{"compound": "Sc4MgC2S", "space_group": "P-6m2, no. 187", "method": "r²SCAN", "first-neighbor distance r(Sc–C) [Å]": 2.28, "first-neighbor distance r(Sc–S) [Å]": 2.63, "shortest Mg–Mg bond length [Å]": 3.39}
{"compound": "PaPuP2", "space_group": "R-3m, no. 166", "method": "r²SCAN", "formation enthalpy [eV per atom]": -1.5}
{"compound": "NbPd6Cu", "space_group": "P4/mmm", "method": "r²SCAN", "perceptual lightness L*": 86, "a* value": -3, "CIE 1976 b* coordinate": 2, "CIELAB chroma C*": 3}
{"compound": "Ba3ZnPu2O9", "space_group": "P-3m1, no. 164", "method": "r²SCAN", "electron effective mass for density of states calculations [m₀]": 25, "NC (300 K) [cm⁻³]": 3.1e+21, "splitting between the lowest CB and the next like-spin CB [eV]": 0.00, "hole effective mass mp* [m₀]": 11, "mh* (DOS) [m₀]": 12, "effective density of states for holes at T = 300 K [cm⁻³]": 9.9e+20}
{"compound": "C3H5BrCuN3S", "space_group": "P21/c", "method": "r2SCAN+rVV10", "formation enthalpy [eV per atom]": -0.1}
{"compound": "NbNi6Al", "space_group": "P4/mmm, no. 123", "method": "r²SCAN", "shear modulus of elasticity [GPa]": 109, "elastic modulus (E) [GPa]": 280, "transverse contraction ratio": 0.28, "D_calc [g/cc]": 8.54, "bulk modulus [GPa]": 216, "elastic anisotropy index Aᵁ": 0.57}
{"compound": "Cs3SrCd2Br9", "space_group": "P-3m1, no. 164", "method": "r2SCAN+rVV10", "energy spacing of the two uppermost valence bands [eV]": 0.00}
{"compound": "CuPaSn2S5", "space_group": "Cmc21, no. 36", "method": "r2SCAN+rVV10 shifted to the HSE06 gap", "na(589 nm)": 3.62, "refractive index nb at 589 nm": 3.79, "refractive index n in the crystallographic c direction at λ = 589 nm": 3.42}
{"compound": "WO3", "space_group": "P-421m", "method": "r²SCAN", "electron effective mass for density of states calculations [m₀]": 3.3, "NC (300 K) [cm⁻³]": 1.5e+20, "energy offset of the second conduction band from the first [eV]": 0.00, "hole effective mass mp* [m₀]": 2.6, "mh* (DOS) [m₀]": 7.2, "effective density of states for holes at T = 300 K [cm⁻³]": 4.8e+20}
{"compound": "BaMoAsO6", "space_group": "P312, no. 149", "method": "r2SCAN+U", "B/G ratio": 2.48, "vl [km/s]": 5.56, "shear-wave speed cs [km/s]": 2.85, "average elastic wave velocity vm [km/s]": 3.19, "ΘD [K]": 389, "minimum lattice thermal conductivity κ_min [W/(m K)]": 1.1}
{"compound": "BiMnNbO5", "space_group": "P-1", "method": "r2SCAN+U", "B/G ratio": 1.84, "vl [km/s]": 3.77, "shear-wave speed cs [km/s]": 2.12, "average elastic wave velocity vm [km/s]": 2.36, "ΘD [K]": 283, "minimum lattice thermal conductivity κ_min [W/(m K)]": 0.72}
{"compound": "C10H17N3PbS2", "space_group": "P-1, no. 2", "method": "r2SCAN+rVV10 shifted to the HSE06 gap", "refractive index at 589 nm for light polarized at 45° to a": 1.99, "refractive index at 589 nm for light polarized at 46° to a": 2.01, "principal index of refraction at λ = 589 nm with vibration direction 28° from c": 2.30}
{"compound": "Mg2MnRh5B2", "space_group": "P4/mbm", "method": "r²SCAN", "remark": "metallic, and in good metals electrons carry most of the heat", "B/G ratio": 2.05, "vl [km/s]": 6.00, "shear-wave speed cs [km/s]": 3.26, "average elastic wave velocity vm [km/s]": 3.64, "ΘD [K]": 463, "minimum lattice thermal conductivity κ_min [W/(m K)]": 1.3}
{"compound": "YCu4ZnGa2", "space_group": "R-3m, no. 166", "method": "r²SCAN", "remark": "metallic, and in good metals electrons carry most of the heat", "B/G ratio": 2.87, "vl [km/s]": 4.54, "shear-wave speed cs [km/s]": 2.22, "average elastic wave velocity vm [km/s]": 2.49, "ΘD [K]": 299, "minimum lattice thermal conductivity κ_min [W/(m K)]": 0.81}
{"compound": "Rb2GeCl4F2", "space_group": "C2/m", "method": "r2SCAN+rVV10 shifted to the HSE06 gap", "direct-transition absorption onset at α = 1 × 10⁴ cm⁻¹ [eV]": 5.16, "calculated optical absorption onset relative to Eg [eV]": 0.65, "direct-transition absorption onset at α = 10 × 10⁴ cm⁻¹ [eV]": 5.73, "direct optical absorption coefficient α at λ = 589 nm [per μm]": 0.00, "theoretical maximum power conversion efficiency of a 0.5 μm thick solar cell from direct absorption [%]": 0.0}
{"compound": "BiSc2IrO8", "space_group": "Cmmm", "method": "r²SCAN", "stiffness coefficient c11 [GPa]": 406, "stiffness coefficient c12 [GPa]": 22.3, "stiffness coefficient c13 [GPa]": 133, "stiffness coefficient c22 [GPa]": 312, "stiffness coefficient c23 [GPa]": 119, "stiffness coefficient c33 [GPa]": 398}
{"compound": "Zr5TiN6", "space_group": "C2/m", "method": "r²SCAN", "stiffness coefficient c44 [GPa]": 185, "stiffness coefficient c55 [GPa]": 181, "stiffness coefficient c66 [GPa]": 153, "stiffness coefficient c15 [GPa]": -40.4, "stiffness coefficient c25 [GPa]": 36.8, "stiffness coefficient c35 [GPa]": -0.2}
{"compound": "LiV2O5", "space_group": "Pmn21, no. 31", "method": "r2SCAN+U", "bulk modulus [GPa]": 62}
{"compound": "Sc3Ni4Zn4", "space_group": "Immm, no. 71", "method": "r²SCAN", "absorption cross section per unit volume of a small sphere in water from 400 to 700 nm [μm²/μm³]": 17, "absorption cross section per unit volume of a small sphere in water from 700 to 1350 nm [μm²/μm³]": 4.1}
{"compound": "Ba2Cu2NpS5", "space_group": "C2/m, no. 12", "method": "r²SCAN", "n(Ba 5p) per atom summed over filled states": 6.0, "occupied Ba 5p band center relative to the valence band maximum [eV]": -12.86, "n(Cu 3d) per atom summed over filled states": 9.7, "occupied Cu 3d band center relative to the valence band maximum [eV]": -1.99, "n(Np 6d) per atom summed over filled states": 2.4, "n(Np 5f) per atom summed over filled states": 4.0}
{"compound": "CaPt4Ga2Al", "space_group": "R-3m, no. 166", "method": "r²SCAN", "n(Pt 5d) per atom summed over filled states": 9.1, "EF-referenced center of mass of the occupied Pt 5d partial DOS [eV]": -3.65, "n(Ga 4s) per atom summed over filled states": 1.2, "EF-referenced center of mass of the occupied Ga 4s partial DOS [eV]": -7.11, "n(Ga 4p) per atom summed over filled states": 2.3, "EF-referenced center of mass of the occupied Ga 4p partial DOS [eV]": -3.69}
{"compound": "V12RuGa3", "space_group": "Pmmm, no. 47", "method": "r²SCAN", "total magnetic moment per atom [μB per atom]": 0.0}
{"compound": "Ra4CeMn3O12", "space_group": "R-3m", "method": "r2SCAN+U", "splitting between the top valence band and the next same-spin band [eV]": 0.03}
{"compound": "SrNiP", "space_group": "P63/mmc", "method": "r²SCAN", "mean Sr Bader volume [Å3]": 18.3, "mean Ni Bader volume [Å3]": 17.0, "mean P Bader volume [Å3]": 24.2}
{"compound": "C5H4MgN2O5", "space_group": "P21", "method": "r2SCAN+rVV10", "mh* (DOS) [m₀]": 9.9, "effective density of states for holes at T = 300 K [cm⁻³]": 7.8e+20, "energy spacing of the two uppermost valence bands [eV]": 0.01}
{"compound": "Ru5Al4Si", "space_group": "P4/mmm", "method": "r²SCAN", "perceptual lightness L*": 58, "a* value": 10, "CIE 1976 b* coordinate": -13, "CIELAB chroma C*": 17}
{"compound": "Rb3Ce2AcTe6", "space_group": "C2/m", "method": "r2SCAN+rVV10 shifted to the HSE06 gap", "calculated optical absorption onset relative to Eg [eV]": 1.30, "direct-transition absorption onset at α = 10 × 10⁴ cm⁻¹ [eV]": 4.12, "direct optical absorption coefficient α at λ = 589 nm [per μm]": 0.00, "theoretical maximum power conversion efficiency of a 0.5 μm thick solar cell from direct absorption [%]": 2.1}
{"compound": "Ti2V5W5", "space_group": "P3m1, no. 156", "method": "r²SCAN", "DOS at EF with SOC [per eV per atom]": 0.84, "cohesive energy Ec including the spin-orbit interaction [eV per atom]": 5.90}
{"compound": "Sr2LaMg", "space_group": "P4mm, no. 99", "method": "r²SCAN", "formation enthalpy [eV per atom]": 0.0}
{"compound": "SrPtZn2", "space_group": "Cmcm, no. 63", "method": "r²SCAN", "bulk resistivity times mean free path along the axis where the product is largest [×10⁻¹⁶ Ω m²]": 32.0}
{"compound": "LaRhIrGe2", "space_group": "P4/nmm", "method": "r²SCAN", "real part of the dielectric constant at a wavelength of 633 nm": -1.9, "ε″(633 nm)": 14}
{"compound": "AlCrAsO6", "space_group": "P-31c, no. 163", "method": "r2SCAN+U", "size of the Cr NMR quadrupolar coupling CQ [MHz]": 9.83, "position of the highest-frequency peak in the chromium NQR spectrum [MHz]": 4.91, "Vzz at the As nucleus [×10²¹ V/m²]": 1.04, "electric field gradient asymmetry η at the arsenic nucleus": 0.00, "size of the As NMR quadrupolar coupling CQ [MHz]": 7.83, "position of the highest-frequency peak in the arsenic NQR spectrum [MHz]": 3.92}